DFT results

Within DFT-PBEsol, CuLi2Si (space group F-43m) (wavelength: 532, thickness: 10) is found to have a 532 nm reflectivity contrast between light polarizations of 0 points.